Calculated properties

r2SCAN gives tetragonal La2TiRh3As4 (space group P-4m2) a shear elastic modulus of 40.6 GPa, a Young's modulus (Y) of 110 GPa, a Poisson ratio (ν) of 0.36, a crystallographic density Dx of 8.11 g cm⁻³, a B of 128 GPa and an AU of 0.13.
r2SCAN gives CrB-type ZrPt a shear elastic modulus of 58.9 GPa, a Young's modulus (Y) of 159 GPa, a Poisson ratio (ν) of 0.35, a crystallographic density Dx of 12.4 g cm⁻³, a B of 175 GPa and an AU of 1.5.
r2SCAN+rVV10 predicts that monoclinic BiSbF8 (space group P21/m) has a shear elastic modulus of 15.7 GPa, a Young's modulus (Y) of 41.3 GPa, a Poisson ratio (ν) of 0.32, a crystallographic density Dx of 5.61 g cm⁻³, a B of 36.5 GPa and an AU of 0.48.
r2SCAN+rVV10 predicts that monoclinic BiSn4S7 (space group Cm) has a shear elastic modulus of 17.5 GPa, a Young's modulus (Y) of 45.5 GPa, a Poisson ratio (ν) of 0.30, a crystallographic density Dx of 5.18 g cm⁻³, a B of 36.4 GPa and an AU of 1.3.
r2SCAN predicts that TiRhIr2 (space group P4/mmm) has a shear elastic modulus of 170 GPa, a Young's modulus (Y) of 429 GPa, a Poisson ratio (ν) of 0.26, a crystallographic density Dx of 15.7 g cm⁻³, a B of 297 GPa and an AU of 0.60.
r2SCAN gives C14 Laves phase CsNa2 (space group P63/mmc) a shear elastic modulus of 2.3 GPa, a Young's modulus (Y) of 5.8 GPa, a Poisson ratio (ν) of 0.28, a crystallographic density Dx of 1.69 g cm⁻³, a B of 4.4 GPa and an AU of 0.00.
r2SCAN+rVV10 gives monoclinic C10H4O9Sr2 (space group C2/c) a shear elastic modulus of 22.9 GPa, a Young's modulus (Y) of 60.7 GPa, a Poisson ratio (ν) of 0.33, a crystallographic density Dx of 2.80 g cm⁻³, a B of 49.1 GPa and an AU of 2.2.
r2SCAN gives cubic CaCo4As12 (space group Im-3) a shear elastic modulus of 75.9 GPa, a Young's modulus (Y) of 187 GPa, a Poisson ratio (ν) of 0.23, a crystallographic density Dx of 6.81 g cm⁻³, a B of 116 GPa and an AU of 0.11.
r2SCAN predicts that costibite CoSbS has a shear elastic modulus of 85.7 GPa, a Young's modulus (Y) of 207 GPa, a Poisson ratio (ν) of 0.21, a crystallographic density Dx of 6.92 g cm⁻³, a B of 119 GPa and an AU of 0.25. As measured, it has a density of 6.87 g/cm³ (marcasite type, 298 K, ordered, mineral costibite, X-ray density).
r2SCAN+U predicts that orthorhombic Cr2O(PO4)2 (space group Pnma) has a shear elastic modulus of 43.3 GPa, a Young's modulus (Y) of 112 GPa, a Poisson ratio (ν) of 0.29, a crystallographic density Dx of 3.20 g cm⁻³, a B of 79.5 GPa and an AU of 2.3.
r2SCAN predicts that tetragonal Y6AgAl (space group I4/mmm) has a shear elastic modulus of 30.7 GPa, a Young's modulus (Y) of 76.6 GPa, a Poisson ratio (ν) of 0.25, a crystallographic density Dx of 4.84 g cm⁻³, a B of 50.8 GPa and an AU of 0.88.
r2SCAN gives Ca2Rh3As (space group R-3m) a shear elastic modulus of 50.8 GPa, a Young's modulus (Y) of 135 GPa, a Poisson ratio (ν) of 0.32, a crystallographic density Dx of 7.34 g cm⁻³, a B of 126 GPa and an AU of 0.63.
r2SCAN predicts that monoclinic Ni4GeSi3 (space group Pm) has a shear elastic modulus of 85.1 GPa, a Young's modulus (Y) of 219 GPa, a Poisson ratio (ν) of 0.29, a crystallographic density Dx of 6.64 g cm⁻³, a B of 171 GPa and an AU of 1.7.
r2SCAN predicts that tetragonal Ca2Au4Ga3Ge (space group P-4m2) has a shear elastic modulus of 20.2 GPa, a Young's modulus (Y) of 56.0 GPa, a Poisson ratio (ν) of 0.39, a crystallographic density Dx of 9.37 g cm⁻³, a B of 82.0 GPa and an AU of 0.34.
r2SCAN gives tetragonal Mn4FeRh5 (space group P4/mmm) a shear elastic modulus of 92.3 GPa, a Young's modulus (Y) of 238 GPa, a Poisson ratio (ν) of 0.29, a crystallographic density Dx of 9.51 g cm⁻³, a B of 190 GPa and an AU of 0.15.
r2SCAN predicts that tetragonal TlCu4Se3 (space group P4/mmm) has a shear elastic modulus of 17.3 GPa, a Young's modulus (Y) of 46.7 GPa, a Poisson ratio (ν) of 0.35, a crystallographic density Dx of 7.44 g cm⁻³, a B of 50.9 GPa and an AU of 0.34.
r2SCAN predicts that tetragonal MnNiPtZn (space group I-4m2) has a shear elastic modulus of 69.7 GPa, a Young's modulus (Y) of 184 GPa, a Poisson ratio (ν) of 0.32, a crystallographic density Dx of 11.8 g cm⁻³, a B of 172 GPa and an AU of 1.1.
r2SCAN predicts that tetragonal Sc2ZrNbO (space group P4/mmm) has a shear elastic modulus of 66.6 GPa, a Young's modulus (Y) of 170 GPa, a Poisson ratio (ν) of 0.27, a crystallographic density Dx of 5.52 g cm⁻³, a B of 125 GPa and an AU of 0.41.
r2SCAN predicts that tetragonal Sr2PtCuN (space group P4/mmm) has a shear elastic modulus of 39.5 GPa, a Young's modulus (Y) of 101 GPa, a Poisson ratio (ν) of 0.27, a crystallographic density Dx of 7.26 g cm⁻³, a B of 72.8 GPa and an AU of 0.75.
r2SCAN+rVV10 gives monoclinic AgAuTe (space group C2/m) a shear elastic modulus of 14.9 GPa, a Young's modulus (Y) of 39.7 GPa, a Poisson ratio (ν) of 0.33, a crystallographic density Dx of 9.90 g cm⁻³, a B of 32.0 GPa and an AU of 3.0.
r2SCAN+U gives Ba4CrNb3O12 (space group Im-3m) a shear elastic modulus of 99.1 GPa, a Young's modulus (Y) of 250 GPa, a Poisson ratio (ν) of 0.26, a crystallographic density Dx of 6.60 g cm⁻³, a B of 176 GPa and an AU of 0.00.
r2SCAN+rVV10 predicts that cubic Cu3TiTe4 (space group P-43m) has a shear elastic modulus of 15.1 GPa, a Young's modulus (Y) of 39.7 GPa, a Poisson ratio (ν) of 0.31, a crystallographic density Dx of 6.18 g cm⁻³, a B of 35.0 GPa and an AU of 0.02.
r2SCAN+U predicts that monoclinic CaVF5 (space group P21/c) has a shear elastic modulus of 29.2 GPa, a Young's modulus (Y) of 74.8 GPa, a Poisson ratio (ν) of 0.28, a crystallographic density Dx of 3.12 g cm⁻³, a B of 54.7 GPa and an AU of 2.7.
r2SCAN+rVV10 predicts that triclinic C7H10Al3FNO12P3 (space group P-1) has a shear elastic modulus of 22.8 GPa, a Young's modulus (Y) of 59.7 GPa, a Poisson ratio (ν) of 0.31, a crystallographic density Dx of 2.13 g cm⁻³, a B of 49.1 GPa and an AU of 0.68.
r2SCAN predicts that monoclinic Ca2YTaN4 (space group P2/m) has a shear elastic modulus of 126 GPa, a Young's modulus (Y) of 302 GPa, a Poisson ratio (ν) of 0.20, a crystallographic density Dx of 6.31 g cm⁻³, a B of 168 GPa and an AU of 0.13.
r2SCAN predicts that orthorhombic BaCo2In3 (space group Cmcm) has a shear elastic modulus of 34.1 GPa, a Young's modulus (Y) of 86.1 GPa, a Poisson ratio (ν) of 0.26, a crystallographic density Dx of 7.28 g cm⁻³, a B of 60.5 GPa and an AU of 0.23.
r2SCAN gives tetragonal Zr2Pt9Al (space group P4/mmm) a shear elastic modulus of 98.9 GPa, a Young's modulus (Y) of 261 GPa, a Poisson ratio (ν) of 0.32, a crystallographic density Dx of 17.3 g cm⁻³, a B of 242 GPa and an AU of 0.43.
r2SCAN predicts that monoclinic La4Ag2S (space group C2/m) has a shear elastic modulus of 17.7 GPa, a Young's modulus (Y) of 47.5 GPa, a Poisson ratio (ν) of 0.34, a crystallographic density Dx of 6.31 g cm⁻³, a B of 49.3 GPa and an AU of 0.36.
r2SCAN gives Ba4PtCu3 (space group Pmm2) a shear elastic modulus of 10.5 GPa, a Young's modulus (Y) of 26.7 GPa, a Poisson ratio (ν) of 0.27, a crystallographic density Dx of 6.07 g cm⁻³, a B of 17.3 GPa and an AU of 2.0.
r2SCAN predicts that monoclinic Pd2RuF8 (space group C2/m) has a shear elastic modulus of 17.9 GPa, a Young's modulus (Y) of 48.1 GPa, a Poisson ratio (ν) of 0.34, a crystallographic density Dx of 5.33 g cm⁻³, a B of 34.8 GPa and an AU of 12.
r2SCAN predicts that tetragonal Ni5ZnTe (space group P4/mmm) has a shear elastic modulus of 62.9 GPa, a Young's modulus (Y) of 167 GPa, a Poisson ratio (ν) of 0.33, a crystallographic density Dx of 8.91 g cm⁻³, a B of 160 GPa and an AU of 1.3.
r2SCAN gives monoclinic Na2Zn(PO4)(OH) (space group P21/c) a shear elastic modulus of 24.9 GPa, a Young's modulus (Y) of 65.2 GPa, a Poisson ratio (ν) of 0.31, a crystallographic density Dx of 3.16 g cm⁻³, a B of 56.3 GPa and an AU of 0.23.